Calculated properties

compound  system  theory  remark  quadrupole coupling C_Q of ¹⁷O [MHz]  field-gradient asymmetry η
low-density amorphous structure of InGaZnO4 at 5.24 grams per cubic centimetre  O atom (bonded to 1 Ga and 2 Zn; 2.54 Å from the defect) at an O vacancy (charge 0; the missing O was bonded to 2 Ga and 1 Zn; nearest metals Ga at 1.4 Å, Ga at 1.6 Å, Zn at 2.2 Å, Ga at 3.3 Å and In at 3.3 Å)  r2SCAN meta-GGA  such values missed their lab check; a learned potential made the glass  4.54  0.51